WC run on Ba3MgCd2O6 (barium magnesium cadmium oxide) (C2, monoclinic) finished: mixing energy relative to BaMgO2 and BaCdO2 in the P3121 structure = 1.419 meV per atom
WC run on Ba3Mg2CdO6 (barium magnesium cadmium oxide) (C2, monoclinic) finished: mixing energy relative to BaMgO2 and BaCdO2 in the P3121 structure = 0.514 meV per atom